We ran DFT (r2SCAN) on Cu2NiGe [Pmmn] and found that its E_f is -0.07 eV atom⁻¹.